First-principles data

WSi-terminated W5Si3-structured W₅Si₃ (110)–Pt (111) interface / r2SCAN+rVV10 / interlayer distance at the interface: 1.78 Å
R-3 NaBiO3(0001) on I41/amd ScPO4(110) / r2SCAN+rVV10 / ideal work of separation: 0.54 J m⁻² / smallest cross-interface atomic separation: 2.29 Å / interfacial dipole shift: -0.96 eV
ErSi/AlN (0001) / r2SCAN with HSE06 band edges (remark: this method failed its lab check; 4f levels left out) / Schottky barrier to the conduction band: 2.06 eV / Schottky barrier to the valence band: 3.54 eV
Au (111) with a La₂Zr₂O₇ (110) overlayer / r2SCAN+rVV10 (remark: an idealized interface; this method failed its lab check) / reciprocal of the frozen-ion interface capacitance per unit area: 6.4 m²/F / frozen-ion interfacial contribution to the equivalent oxide thickness: 2.2 Å
R-3m MgCN2(01-12) on Fm-3m PbSe(100) / r2SCAN+rVV10 with HSE06 band edges / E_v(MgCN₂) - E_v(PbSe): -1.85 eV
P21/c Co2Al9(001) on Fm-3m NbN(100) / r2SCAN+rVV10 / ideal work of separation: 2.02 J m⁻² / smallest cross-interface atomic separation: 1.92 Å / work function of Co₂Al₉ minus that of NbN: 1.32 eV
Cl as an interstitial at the interface of SiO2 on Si0.75Ge0.25(001), 1.66×10¹⁴ per cm² / r2SCAN (remark: another sort of site lies lower; a nearly equal site gives another shift; energies inside the insulator are largely the cost of charging the slab; a lone dopant may differ; an idealized interface; this method failed its lab check) / interstitial energy in the Si₀.₇₅Ge₀.₂₅ interior with respect to the main interface site: 2.16 eV / substitutional site energy on the O site at the interface, relative to the main interface site: -0.26 eV / energy at an interstitial site in the interface with respect to the main interfacial site: 0.00 eV / interstitial energy in the SiO₂ interior with respect to the main interface site: 0.78 eV / energy at the O site in bulk SiO₂ relative to the main interface site: 0.25 eV
Sb/6H-SiC (0001̄) / r2SCAN / interface energy: 1.49 J m⁻²
GeSb₂Te₄ (0001) with a Cr₃C₂ (100) overlayer / r2SCAN+rVV10 (remark: this method failed a lab check: work of separation) / ideal work of separation: 1.97 J m⁻²
Hf₃Si₂ (111)/cubic La₂O₃ (110) interface / r2SCAN+rVV10 with HSE06 band edges (remark: this method failed a lab check: a barrier's change between two metals on one substrate) / Schottky barrier to the conduction band: 1.02 eV / Schottky barrier to the valence band: 3.90 eV
TiSi (210) with an In (001) overlayer / r2SCAN+rVV10 / ideal work of separation: 1.46 J m⁻² / smallest cross-interface atomic separation: 2.71 Å / work function of In minus that of TiSi: -0.48 eV
LaRu₂/AlP (001) / r2SCAN with HSE06 band edges (remark: this method failed its lab check) / Schottky barrier to the conduction band: 0.36 eV / Schottky barrier to the valence band: 1.90 eV